{"compound": "monoclinic HgCd₃Ge₂Te₈", "space_group": "C2, monoclinic", "method": "r2SCAN+rVV10", "remark": "doubtful: it includes the strain energy of another functional's geometry", "formation energy from the elements [eV per atom]": -0.24}
{"compound": "tetragonal Pd₂HfSr", "space_group": "P4/mmm, tetragonal", "system": "(110) face, film thickness 4.8 Å", "method": "optB88-vdW", "DOS within ~0.2 eV of E_F [states/eV per atom]": 0.648}
{"compound": "Sc3CuO", "space_group": "Cmcm", "system": "neutral O vacancy, 30-atom cell, from the pure elements", "method": "MACE-MPA-0 (machine-learned potential)", "ΔE_f [eV]": 6.66}
{"compound": "orthorhombic Mg₄STe₃", "space_group": "Pmm2, orthorhombic", "system": "neutral Te vacancy defect (site 1 of 2), 32-atom cell, chemical potentials of the pure elements", "method": "HSE06 hybrid DFT", "ΔE_f [eV]": 3.82}
{"compound": "rhombohedral MnBaS₂O₈", "space_group": "R-3, rhombohedral", "method": "PBEsol+DMFT", "maximum long-time d-shell magnetic moment in the paramagnetic phase [μ_B]": 4.877, "instantaneous d-shell moment (maximum over sites) [μ_B]": 4.889}
{"compound": "orthorhombic diniobium carbide", "space_group": "Pnma, orthorhombic", "system": "(010) face, film thickness 9.2 Å", "method": "r2SCAN meta-GGA", "mean nearest-neighbour (NN) spacing [Å]": 2.128, "film thickness (nucleus to nucleus) [Å]": 7.693, "shortest interatomic contact [Å]": 2.047}
{"compound": "orthorhombic SnPdLa", "space_group": "Pnma, orthorhombic", "system": "(001) face, film thickness 7.9 Å", "method": "DFT (PBEsol)", "DOS within ~0.2 eV of E_F [states/eV per atom]": 0.725}
{"compound": "SrPtAl2Si", "space_group": "I4mm", "system": "neutral Sr interstitial, 25-atom cell", "method": "DFT (PBEsol)", "DOS within ~0.4 eV of E_F [states/eV per atom]": 0.339}